Simulation summary

[r²SCAN+U with independent particles and r²SCAN+U's gap, where absorption reaches 1 per μm] thulium copper iron oxide Tm2CuFeO6 (No. 14): absorption onset (α = 1 μm⁻¹) = 0.38 eV
[r²SCAN+U with independent particles and r²SCAN+U's gap, where absorption reaches 1 per μm] Ti3O5 (C2/m) (remark: 0.38 eV above the gap): absorption onset (α = 1 μm⁻¹) = 0.95 eV
[r²SCAN with independent particles and HSE06's gap, where absorption reaches 1 per μm] indium tungsten oxide In2WO4 (No. 164) (remark: by direct transitions alone, 0.47 eV above the indirect gap): absorption onset (α = 1 μm⁻¹) = 3.56 eV
[r²SCAN with independent particles and HSE06's gap, where absorption reaches 1 per μm] beta-magnesium molybdate (remark: by direct transitions alone, 0.16 eV above the indirect gap): absorption onset (α = 1 μm⁻¹) = 5.36 eV